Simulation summary

| Compound | Case | Theory | Remark | Quadrupole coupling C_Q of ¹⁷O [MHz] | Field-gradient asymmetry η |
|---|---|---|---|---|---|
| amorphous InGaZnO4 (cooled at 3 K/ps) | O atom (of a hydroxyl; neighbours Zn at 2.13 Å (which has 4 O), In at 2.20 Å (6 O), In at 2.20 Å (5 O); H at 0.980 Å; 0.98 Å from the defect) at an O vacancy holding two H (charge +2; as one H on metal and a hydroxyl; the missing O was bonded to 2 In and 1 Ga; nearest metals Ga at 1.9 Å, In at 2.0 Å, In at 2.3 Å, Ga at 3.3 Å and Zn at 3.6 Å) | LAK on r2SCAN geometries | such values missed their lab check; a learned potential made the glass | -5.84 | 0.40 |